DFT results

RhPdIn2 (P4/mmm) was studied in r2SCAN, where its number of 4d electrons per rhodium atom in filled states equals 8.5, its mean energy of the filled rhodium 4d states measured from the Fermi level equals -2.50 eV, its number of 4d electrons per palladium atom in filled states equals 9.4, its mean energy of the filled palladium 4d states measured from the Fermi level equals -3.44 eV, its number of 5s electrons per indium atom in filled states equals 1.0 and its mean energy of the filled indium 5s states measured from the Fermi level equals -6.98 eV.
Within r2SCAN, orthorhombic Pd₂Cu₃Ga₈ (Cmmm, #65) is found to have a plasma frequency of 6.62 eV, a r.m.s. Fermi speed of 9.39 ×10⁵ m/s, a λ × ρ_0 of 11.2 ×10⁻¹⁶ Ω m², a plasma frequency along the direction where it is lowest of 5.77 eV, a max. plasma freq. of 7.19 eV and a figure of merit ρλ along the optimal transport axis of 9.66 ×10⁻¹⁶ Ω m².